First-principles data

Compound, Symmetry, Case, Functional, Result
Mg2WO5, "Cmcm, orthorhombic", -, DFT (r2SCAN), atomic volume 12.0 A^3/atom
MgHfSe3, "P-31m, trigonal", -, DFT (r2SCAN), net spin moment 0.00 Bohr magnetons per atom
Co3IrGe3Sb6Se3, "R-3, rhombohedral", -, r²SCAN+rVV10, calculated electronic band gap 0.58 eV
CuMg2InTe4, "I-42m, tetragonal", -, DFT (r2SCAN), calculated electronic band gap 1.21 eV
Mn3Ni12Au, "P4/mmm, tetragonal", -, DFT (r2SCAN), calculated density 9.64 g/cm3; energy above the lowest-energy combination of other phases 45 meV/atom; cohesive energy of the solid 4.42 eV/atom; N(EF) 0.71 per eV per atom
LuScMg4Rh4, "Amm2, orthorhombic", (011)-oriented surface, DFT (r2SCAN), surface energy γ 1.23 J m⁻²
Ni20Zn3B6, "Fm-3m, cubic", -, DFT (r2SCAN), bulk modulus B 233 GPa
CrTiO4, "Cmmm, orthorhombic", -, DFT (r2SCAN), net spin moment 0.33 Bohr magnetons per atom
NbGaSi, "Fdd2, orthorhombic", -, DFT (r2SCAN), bulk modulus B 159 GPa
Sc24PoTe12S23, Pmm2, -, HSEsol, calculated electronic band gap 1.41 eV
Hf12O23, "P1, triclinic", (010)-oriented surface, DFT (r2SCAN), surface energy γ 1.48 J m⁻²
MgCd3Te4, P-43m, -, hybrid DFT (HSE06), net spin moment 0.00 Bohr magnetons per atom
Ca2Sn, "Pnma, orthorhombic", -, DFT (r2SCAN), modulus of rigidity 19 GPa; E 49 GPa
La12BiNb3O28, "Pm, monoclinic", -, hybrid DFT (HSE06), atomic volume 15.2 A^3/atom
CuAlSnS4, "I-4, tetragonal", (100)-oriented surface, DFT (r2SCAN), surface energy γ 0.54 J m⁻²
KNb4O4N, "P4/mmm, tetragonal", -, DFT (r2SCAN), modulus of rigidity 95 GPa; E 224 GPa